Calculated properties

3C-SiC [F-43m], C on Si's site next to O on C's site, 3C polytype, charge +1, spin 1/2, about C3v symmetry, nucleus: C with 4 Si at 1.88 to 1.89 Å, 5.13 Å from the atom with the most spin by HSE06 hybrid DFT => isotropic ¹³C hyperfine coupling constant 7.80 MHz, axial component b of the carbon-13 hyperfine tensor (A∥ = a + 2b) 0.13 MHz, spin density integrated over the atom's Voronoi cell 0.002 electrons, s-projected spin magnetization within the atom's PAW sphere 0.001 electrons, Np↑ − Np↓ in the atom's PAW sphere 0.001 electrons
diamond (carbon), Be on a lattice site, charge +1, spin 3/2, about Td symmetry, nucleus: C with 4 C at 1.53 to 1.54 Å, 5.05 Å from the atom with the most spin, mean of 12 alike by DD-PBE0 on HSE06 geometries => isotropic ¹³C hyperfine coupling constant 0.49 MHz, axial component b of the carbon-13 hyperfine tensor (A∥ = a + 2b) 0.54 MHz, spin density integrated over the atom's Voronoi cell 0.010 electrons